Calculations on an orthorhombic SnCa₂O₄(100) slab (space group #55) (thickness t = 11.5 Å) with DFT-PBEsol yield an E_surf of 1.60 J/m².
With DFT-r2SCAN, we obtain for Sr2IrPtGa4 (space group Pm) a volume per atom of 21.6 A^3/atom.
Calculations on trigonal PdCo (space group #156) with PBEsol+SOC yield a mean density of states in a window of roughly ±0.4 eV centred on E_F of 1.083 states/eV per atom, a maximum site-projected spin moment of 1.970 Bohr magnetons and a largest orbital moment magnitude on any atom of 0.109 Bohr magnetons. When PdCo (phase not stated) is measured, the ordered moment is 1.97 μB (for Co, neutron diffraction).
With DFT-PBEsol, we obtain for a neutral missing H atom (VH) (3-fold site) in triclinic CsPH (space group #1) (supercell size: 36 atoms, reference: pure elements) a ΔE_f of 0.71 eV.